Calculated properties

Within r²SCAN, Sc6CoAs2 (P-62m) is found to have an electronic DOS at the Fermi energy of 0.54 per eV per atom.
Within r²SCAN, MgPt4In3 (I4/mmm) is found to have a maximum ρλ over the transport axes of 21.0 ×10⁻¹⁶ Ω m².
PdAuGe2 (P-3m1) was studied in r²SCAN, where its plasma energy equals 6.76 eV, its root-mean-square Fermi velocity equals 10.4 ×10⁵ m/s, its λ × ρ_0 equals 11.6 ×10⁻¹⁶ Ω m², its smallest intraband plasma frequency equals 6.21 eV, its Drude plasma energy (maximum over directions) equals 7.02 eV and its ρλ along the most favorable axis equals 10.8 ×10⁻¹⁶ Ω m².
Within r2SCAN+U, K2CrF5 (C2/c) is found to have a ΔE_f of -3.1 eV per atom.
Within r²SCAN, CaGaP (Pnma) is found to have an electronic DOS at the Fermi energy of 0.050 per eV per atom.
Ni9ZnSn2 (P4/mmm) was studied in r²SCAN, where its mean atomic volume equals 12 Å³/atom.
Within r²SCAN, MgZn3Sb3 (R-3) is found to have a first-neighbor distance r(Zn–Sb) of 2.70 Å and a first-neighbor distance r(Mg–Sb) of 3.00 Å.
Within r²SCAN, Y4CNSe2 (P2/m) is found to have a mean net atomic charge of Y from Bader analysis of 1.82 e, a mean net atomic charge of C from Bader analysis of -2.35 e, a mean net atomic charge of N from Bader analysis of -2.03 e and a mean net atomic charge of Se from Bader analysis of -1.45 e.